Computed values

According to PET-OMat-S (machine-learned potential), HfTa3C2As2 (P3m1) has a shear modulus (Hill average) of 130.5 GPa, a Young's modulus (Hill average) of 322.1 GPa, an elastic constant C11 of 333.6 GPa, an elastic constant C12 of 105.4 GPa, an elastic constant C13 of 141.2 GPa and an elastic constant C33 of 386.4 GPa.
At the DFT (PBEsol) level, the Pb5Sn2Se7(010) surface (C2/m) (13.4 Å thick film) shows a calculated band gap of 0.6 eV.
According to DFT (r2SCAN), Si_{N} (next to 4 Al) in Ga2Al3N4P (I-4m2) (1/20 substitution) has a calculated gap between filled and empty levels of 0.000 eV.
According to DFT (r2SCAN), the Li2MnTeO6(100) surface (C2) (4.7 Å thick film) has an ionization potential of 5.7 eV.